Calculated properties

- amorphous mixed oxide of indium, gallium and zinc in the atomic proportions 1:2:1, O atom (bonded to 1 In and 2 Ga; 3.44 Å from the defect) at an O vacancy holding one H (charge -1; as H on metal; the missing O was bonded to 1 In, 1 Ga and 1 Zn; nearest metals Zn at 1.7 Å, Ga at 1.9 Å, In at 2.6 Å, Ga at 3.0 Å and Ga at 3.4 Å): r2SCAN (remark: such values missed their lab check; a learned potential made the glass; it may ionize in a larger cell; metals trap two of the electrons, and in HSE06 such forms are almost never as stable as charge +1) oxygen-17 quadrupolar coupling C_Q 5.09 MHz, quadrupolar asymmetry 0.14
- gaseous MoBr5, name: molybdenum pentabromide: binary-encounter-Bethe (BEB) theory on G0W0 levels//ωB97X-D3(BJ) (remark: not checked against measurements) Maxwellian electron-impact ionization rate coefficient at T<sub>e</sub> = 2 eV 1e-15 m³/s, Maxwellian electron-impact ionization rate coefficient at T<sub>e</sub> = 3 eV 8e-15 m³/s, Maxwellian electron-impact ionization rate coefficient at T<sub>e</sub> = 5 eV 4.8e-14 m³/s, Maxwellian electron-impact ionization rate coefficient at T<sub>e</sub> = 10 eV 2.2e-13 m³/s
- initially bare CoSi2(111), ending in a Si-Co-Si trilayer, after adsorbing 3.6 S per nm², reaction H2S(g) → S(surface) + H2(g), 1.10 nm² cell: RPBE//r²SCAN+rVV10 (remark: not checked against measurements; a rebuilt layer, which a real surface needn't reach) mean energy change of the reaction on going from zero to this coverage -0.78 eV
- amorphous mixed oxide of indium, gallium and zinc in the atomic proportions 2:1:3, Zn atom (bonded to 4 O; 3.94 Å from the defect) at an O vacancy (charge 0; the missing O was bonded to 2 In and 1 Zn; nearest metals In at 1.7 Å, In at 2.2 Å, Zn at 2.4 Å, In at 3.0 Å and In at 3.1 Å): r2SCAN (remark: not checked against measurements; a learned potential made the glass; with the core hole its sign may differ) Zn 1s BE shift (initial state only) vs. mean Zn BE of the defect-free film -0.07 eV, initial-state Zn 1s core-level binding energy shift relative to the same atom in the defect-free structure 0.05 eV
- rutile tin dioxide, V<sub>Sn</sub>, net spin 1 μB at charge -1 and 2 μB at charge -2, in a metastable form at charge -1: r2SCAN (remark: may be a broken-symmetry spin state; one charge is never the lowest (negative U); such barriers missed their lab check, and real ones can be far lower) classical electron-capture energy barrier from the crossing of the configuration-coordinate curves, initial charge -1 0.10 eV, Marcus electron-capture barrier, q = -1 0.11 eV, Marcus barrier for hole capture in charge state -2 0.09 eV
- AlH2(iPr-amd) adsorbed on Al-terminated Ni2Al3(10-11), iPr-amd: N,N'-diisopropylacetamidinate: rev-vdW-DF2 intra-adsorbate Al–N bond length 1.92 Å, longest C-N bond length in the adsorbate 1.58 Å, longest Al-H bond length in the adsorbate 1.64 Å
- trimethylsilylated α-cristobalite SiO<sub>2</sub>(101) (2.4 OSiMe3/nm², 2.4 OH/nm²), C atom (in a molecule with no bond to the surface; bonded to 3 H and C) of intact adsorbed BuOH, coverage 0.61 per nm²: HSE06 ΔSCF on r²SCAN+rVV10 geometries (remark: its lab check passed, but had no case like this; one of several forms of this termination) BE(C 1s) relative to E<sub>vac</sub> of the surface prior to adsorption (single-line experimental calibration) 289.67 eV
- polar orthorhombic (Pca21) HfO<sub>2</sub> with Y on 6.25% of the cation sites and compensating vacancies on 1.56% of the O sites, clamped to the polar phase's (001) plane at -3% biaxial strain, in its own lowest orientation, one quasi-random Hf30Y2O63 cell: r²SCAN+rVV10 (remark: not checked against measurements) energy referenced to the polar Pca21 film -63.6 meV per formula unit
- gaseous CoCp(CO)(OH2), name: aqua(carbonyl)(cyclopentadienyl)cobalt: binary-encounter-Bethe (BEB) theory on Hartree-Fock orbitals with an ωB97M-V threshold (remark: not checked against measurements; its ionization threshold is unsure; a ground state's spin is unsure) Maxwellian electron-impact ionization rate coefficient at T<sub>e</sub> = 2 eV 1.3e-15 m³/s, Maxwellian electron-impact ionization rate coefficient at T<sub>e</sub> = 3 eV 6.3e-15 m³/s, Maxwellian electron-impact ionization rate coefficient at T<sub>e</sub> = 5 eV 2.9e-14 m³/s, Maxwellian electron-impact ionization rate coefficient at T<sub>e</sub> = 10 eV 1.3e-13 m³/s
- adsorbate-free W(110), band of the skeletal bend at CH bonded to two C and Ru (mixed with the bend of CH bonded to two C and Ru; skeletal bend at Ru bonded to five C and four W; the higher in wavenumber of 2 such; 2 modes per cell) at the reacting site after the step RuCp2 → Ru(C5H5)* + C5H5*, 1.1 nm² cell: r²SCAN+rVV10 (remark: the product may have lower forms) share of the assigned vibration in the band 52 %
- tantalum hemicarbide (P-3m1), bound N–vacancy pair, with the vacancy on the C site,, N next to 6 Ta, including the vacancy's formation, N taken from NH3 with release of H2, removed C referred to the pure element: RPBE on rescaled r²SCAN geometries (remark: not checked against measurements) solution energy without ZPE correction 0.46 eV, solution energy E<sub>sol</sub> with r²SCAN ZPE 0.05 eV
- the reaction Rh(CH2CHCH2)3* → Rh(CH2CHCH2)2* + CH2CHCH2* on Rh(211) precovered with 7.3 CO per nm², 1.78 nm² cell: harmonic transition-state theory on rev-vdW-DF2 (remark: this method missed its lab check on clean surfaces' barriers; an adsorbed state may be short-lived; may be too fast, as any rise to the separated fragments isn't counted) log10(k<sub>1</sub>/s⁻¹), forward step, T = 200 °C 12.5, log10(k<sub>1</sub>/s⁻¹), forward step, T = 300 °C 12.5, log10(k<sub>1</sub>/s⁻¹), forward step, T = 400 °C 12.5